Computed values

compound; space group; system; method; remark; result; experiment
orthorhombic KO3Cl(100); Pnma; 13.8 Å film; DFT-PBE; -; surface energy γ 0.1 J/m2; -
tetragonal CaFCl; P4/nmm; V_{Cl}^{×} center, under +0.75% of biaxial strain in the (001) plane, 24-atom cell; DFT (LDA); -; "average outward breathing displacement of the defect's nearest neighbours -0.020 angstrom; maximum displacement of a host atom from its unrelaxed position 0.055 angstrom"; -
SnGeSi22; P1; -; GFN1-xTB (tight binding); doubtful; m_e* 0.38 m0; -
tetragonal Hf2GaSb3; P-4m2; Zn_{Ga} center, 1 in 4; PET-MAD-S 1.6 (machine-learned potential); -; ΔE_sub 0.3 eV; -
triclinic Si; P-1; Sn_{Si} center (site 2 of 4), 1 in 32; SCAN; doubtful: it includes the strain energy of another functional's geometry; ΔE_sub 0.4 eV; -
orthorhombic ordered Cd0.8Zn0.2Te(100); Imm2; 9.2 Å film; DFT-PBE; -; ionisation energy 5.3 eV; -
wurtzite GaAs(10-10); -; 6.9 Å film; HSE06@PBE; -; theoretical energy band gap 1.8 eV; bulk GaAs (ZnS type, F-43m): band gap 1.35 eV (298 K)
monoclinic HfZr2S4Se2; Cm; -; r²SCAN+D3(BJ); -; cell volume per atom 24 A^3/atom; -
trigonal Ga3Al3As5Sb; P3m1; As_{Sb}^{×} center, 48-atom cell; r²SCAN+rVV10; -; "theoretical largest eigenvalue gap in the neighborhood of the Fermi level 0.518 eV; theoretical energy of the lowest unoccupied state relative to the highest occupied state 0.518 eV"; -
CuAl2; I4/mmm; Ag substituting for Cu, 1 in 9; PBE+D3(BJ); -; "lattice constant a 2.753 angstrom; cell parameter along the c axis 11.30 angstrom; mean dopant–neighbour distance over the 12 closest atoms 2.713 angstrom; relative variation of the volume per atom 1.821 %"; -
rhombohedral ErTlSeTe(11-20); R3m; 4.3 Å film; DFT-PBE; -; maximum local spin moment 2.713 μB; -
thenardite (Na2SO4); Fddd; -; PBE0@PBE; -; theoretical energy band gap 7.6 eV; -
tetragonal CrAu4; I4/m; -; RPBE; -; cell volume per atom 18 A^3/atom; -
RuNiCu; I4mm; (110) surface, 5.5 Å film; DFT-PBE; -; theoretical energy band gap 0.0 eV; -
Co3NiSi8; Pmmm; neutral Si interstitial, 24-atom cell; DFT-PBEsol; -; near-Fermi-level density of states (DOS, window half-width ≈ 0.4 eV) 0.196 states/eV per atom; -
orthorhombic WMoGeSi3(010); Amm2; 9.1 Å film; DFT-PBEsol; doubtful; near-Fermi-level density of states (DOS, window half-width ≈ 0.2 eV) 0.505 states/eV per atom; -
GaAlAsP; P3m1; -; WC; -; cell volume per atom 22 A^3/atom; -
rhombohedral ordered Ga0.8Al0.2Sb(11-20); R3m; 8.7 Å film; PBE0; -; ionisation energy 5.2 eV; -
orthorhombic NiSnO2Cl2; Pmm2; 2D sheet, 1 layer; rev-vdW-DF2; doubtful; electron work function 4.9 eV; -
orthorhombic BaAl2Si2(010); Pnma; 6.4 Å film; revPBE; doubtful: it includes the strain energy of another functional's geometry; surface energy γ 0.8 J/m2; -
tetragonal Sr2ZrTiO6(100); I4/m; 11.2 Å film; LDA+U; doubtful: it includes the strain energy of another functional's geometry; surface energy γ 1.5 J/m2; -
hexagonal ordered Ta0.5Nb0.5N; P-6m2; V_{N}^{×} center, 36-atom cell; DFT (LDA); -; near-Fermi-level density of states (DOS, window half-width ≈ 0.4 eV) 0.201 states/eV per atom; -
monoclinic SnSSe; Cm; 2D sheet, 2 layers; DFT (LDA); doubtful; ionisation energy 6.3 eV; -
tetragonal TiGeO4; I4_1/a; -; DFT-PBEsol; -; "lattice constant a 4.699 angstrom; cell parameter along the c axis 10.21 angstrom"; -